r2SCAN meta-GGA predicts that ZnAl in P63/mmc has a shear modulus of 36 GPa and a Young's modulus of 95 GPa.
r2SCAN+rVV10 predicts that trimagnesium diarsenide (Mg3As2) in #137 has a magnetic moment of 0.00 μB per atom.
r2SCAN meta-GGA gives the (061) surface of TaW2B in Cmcm a work function of 5.02 eV.
r2SCAN meta-GGA gives KPrCdZnS4 in #156 a density of 3.97 g/cm³ and an energy above competing phases of 61 meV/atom.
r2SCAN+rVV10 gives Mg2SiSe4 in #82 a shear modulus of 19 GPa and a Young's modulus of 48 GPa.
Meep, on r2SCAN gives Ta2W3Si10 in #139 (gap: HSE06, wavelength: 365, period: 100, width: 30, height: 150) a wire-grid extinction ratio at 365 nm of 65.7 dB and a wire-grid transmittance at 365 nm of 57 %.
r2SCAN+rVV10 predicts that Cu4Se3S in #194 has a density of 5.81 g/cm³, an energy above competing phases of 7 meV/atom, a cohesive energy of 3.68 eV/atom and a states at Fermi level of 0.32 per eV per atom.
r2SCAN meta-GGA gives B2PN in #122 a shear modulus of 235 GPa and a Young's modulus of 533 GPa.